First-principles data

- Ti2VS2Se4 (space group P3m1), +0.75% uniaxial strain along [1-100]: DFT (LDA) density of states within about 0.2 eV of the Fermi level 0.405 states/eV per atom, spin polarisation near the Fermi level 11.15 %, largest spin moment on one atom 0.866 μB
- WMoRu6 (space group P-6m2), -2% biaxial strain in the (0001) plane: DFT-PBEsol density of states within about 0.2 eV of the Fermi level 0.979 states/eV per atom, energy relative to the unstrained cell 25.23 meV/atom, mean in-plane stress, positive in tension -14.74 GPa
- dinickel germanide (Ni2Ge) (space group P63/mmc, hexagonal), at p = 9 GPa: DFT-PBEsol density of states within about 0.2 eV of the Fermi level 0.567 states/eV per atom
- O4 Ti1 V1 (space group Cmmm, orthorhombic), under biaxial strain of +1.5% in the (100) plane, other dimensions fixed: DFT-PBE density of states within about 0.2 eV of the Fermi level 0.525 states/eV per atom, spin polarisation near the Fermi level 99.90 %, largest spin moment on one atom 0.967 μB, mean in-plane stress, positive in tension 8.005 GPa
- Zr3Fe4Sb2 (space group P-62m): PW91 (remark: doubtful: the average over energy may be far from the value at the Fermi level itself, and can even change the other way) density of states within about 0.2 eV of the Fermi level 0.806 states/eV per atom
- hcp silver: DFT-PBE density of states within about 0.2 eV of the Fermi level 0.277 states/eV per atom, mean Fermi velocity 13.43 10⁵ m/s, Drude plasma energy (mean over directions) 8.985 eV, Drude plasma energy (in the basal plane) 9.017 eV, Drude plasma energy (along c) 8.921 eV, resistivity times mean free path, ρλ (mean over directions) 8.743 10⁻¹⁶ Ω m²; vs lab value: Ag (Fm-3m): plasma energy 9.02 eV (Drude fit to optical data), plasma energy 9.2 eV (Drude fit with constant interband permittivity), plasma energy 9.17 eV (Drude fit to measured dielectric function)
- Mn1 Pb1 (space group P213, cubic): DFT-PBEsol (remark: doubtful) density of states within about 0.2 eV of the Fermi level 0.925 states/eV per atom
- tetragonal tin monoxide: DFT (LDA) density of states within about 0.2 eV of the Fermi level 0.053 states/eV per atom